Calculated properties

Q: What does HSE06 give for LuNiGa<sub>2</sub> (space group Cmcm) (r2SCAN structure, axes a < c < b)?
A: The ballistic conductance per unit area across the (001) plane is 0.383 ×10¹⁵ S/m², the ballistic conductance per unit area across the (100) plane is 0.559 ×10¹⁵ S/m², the ballistic conductance per unit area across the (010) plane is 0.385 ×10¹⁵ S/m², the ballistic conductance per unit area across the (110) plane is 0.542 ×10¹⁵ S/m², the ballistic conductance per unit area across the (101) plane is 0.530 ×10¹⁵ S/m² and the ballistic conductance per unit area across the (011) plane is 0.429 ×10¹⁵ S/m².

Q: What does r²SCAN-D4//ωB97X-D3(BJ) give for the dissociative (e,2e) reaction of gas-phase CoHCl<sub>2</sub> leading to neutral CoCl<sub>2</sub> and the H⁺ ion (remark: not checked against measurements)?
A: The E<sub>th</sub> (thermochemical, 0 K) is 15.17 eV.

Task: estimate the r²SCAN with HSE06 band edges result for interstitial W in cubic SrTiO3 (space group Pm-3m) (with the pure elements as reservoirs) (remark: a lower state may be missing; an unsure finite-size correction; not checked against measurements).
Answer: formation energy with the Fermi level at midgap 0.94 eV and ground-state defect charge for E<sub>F</sub> − E<sub>V</sub> = E<sub>g</sub>/2 6 e

Task: estimate the r²SCAN + T-matrix and Boltzmann transport result for As on C's site in C (space group Fd-3m) (charge +1, no free-carrier scattering, 1e20 defects/cm³) (remark: this method missed its lab check on dopants that give free carriers).
Answer: mean inverse phonon lifetime at 4 THz from defect-induced force-constant changes alone 0.047 ns⁻¹, mean inverse phonon lifetime at 6 THz from defect-induced force-constant changes alone 0.25 ns⁻¹, mean inverse phonon lifetime at 8 THz from defect-induced force-constant changes alone 0.89 ns⁻¹, mean inverse phonon lifetime at 12 THz from defect-induced force-constant changes alone 6.1 ns⁻¹, mean inverse phonon lifetime at 16 THz from defect-induced force-constant changes alone 43 ns⁻¹ and mean inverse phonon lifetime at 24 THz from defect-induced force-constant changes alone 60 ns⁻¹

Task: estimate the PBEsol ΔSCF on r²SCAN+rVV10 geometries result for an O atom (in C4H10AlO4; bonded to 2 O) of the adsorbed product of the step O-AlMe(OiPr)* + O3 → O-Al(OiPr)(OOOMe)* (earlier: AlMe2(OiPr) monomer binds at O-H and loses Me as CH4) on α-cristobalite SiO<sub>2</sub>(101) with 4.9 Q³ silanols/nm² (coverage 0.61 per nm²) (remark: not checked against measurements; the product may have lower forms; less sure, as electrons probably drifted into a level that the hole pulls down).
Answer: core-level O 1s binding-energy shift (relative to O bonded to 2 O in gaseous O3) -6.53 eV

Q: What does ωB97X-D3(BJ) give for an intermediate in the gas-phase exchange of ligands between MoO<sub>2</sub>Br<sub>2</sub> and BCl<sub>3</sub> to give MoO<sub>2</sub>BrCl and BBrCl<sub>2</sub> (singlet, with both the old and the new bonds)?
A: The boron–bromine distance for the bond that the reaction forms is 2.15 Å and the Mayer bond order of the new B–Br bond made by the reaction is 0.72.

Task: estimate the ωB97M-V/SMD//B3LYP-D4 result for the Si(NHSiH<sub>3</sub>)(NH<sub>2</sub>)<sub>2</sub>-NH<sub>2</sub> + H2O reaction in aqueous solution (Si–N cleavage, silicon nitride cluster model) (3 further explicit waters, in pure water, associative path) (remark: this method missed its lab check).
Answer: relative electronic energy of the pre-reactive complex (separated reactants set to zero) -37.7 kJ/mol, electronic energy of the first saddle point (Si–O bond formation) measured from the separated reactants 27.4 kJ/mol, electronic energy of INT1 (adduct) relative to the isolated reactants -68.3 kJ/mol, relative electronic energy of TS2 (H transfer, separated reactants as zero) -41.1 kJ/mol, ΔE<sub>elec</sub> of INT2 (adduct) vs. separated reactants -57.2 kJ/mol and ΔE(TS3, H transfer) relative to isolated reactants -48.4 kJ/mol

Task: estimate the PBEsol result for the asymmetric 35.4° grain boundary (1 -4 1)/(-11 -4 5) (Σ27) in CsCl-type RhAl (remark: not checked against measurements).
Answer: E<sub>GB</sub> 1.71 J/m^2

Task: estimate the rev-vdW-DF2 result for the CHCHCHCHCHC_ads → CHCCHCHCHC_ads + H_ads step on the Ru/Si-terminated surface of CsCl-type RuSi(110) (remark: this method missed its lab check; the barrier may be too low, as DFT didn't follow the whole path).
Answer: forward activation barrier from the adsorbed reactant 0.92 eV

Task: estimate the HSE06 on r²SCAN geometries result for an O atom (bonded to 2 In, 1 Ga and 1 Zn at 1.86 to 2.29 Å) in a-InGaZnO (In:Ga:Zn = 3:1:1) (defect-free, quenched sample 1) (remark: such values missed their lab check; a learned potential made the glass; the sign means little, as η is near 1).
Answer: nuclear quadrupole coupling constant C_Q of ¹⁷O -3.24 MHz

Task: estimate the DD-r²SCAN result for the Rh<sub>Zr</sub> defect in monoclinic ZrO<sub>2</sub> (space group P2<sub>1</sub>/c) (net spin 1 μB at charge -2 and 0 μB at charge -3) (remark: one charge is never the lowest (negative U)).
Answer: E(3−/2−) - E<sub>VBM</sub> 4.52 eV and E<sub>CBM</sub> - E(3−/2−) 1.49 eV

Q: What does r2SCAN give for N-doped amorphous In-Zn-O (one N_O, In:Zn = 1:5) (charge +1, as N bonded to an O, with O bonded to Zn at 2.00 Å, Zn at 2.03 Å, and N bonded to Zn at 1.94 Å, Zn at 1.97 Å, Zn at 2.14 Å) (remark: a learned potential made the glass)?
A: The interatomic distance of the O–N bond is 1.553 Å, the harmonic frequency of the defect's highest localized mode with the host clamped is 700 cm-1, the Bader effective charge of that O is -0.88 e and the Bader effective charge of that N is -0.86 e.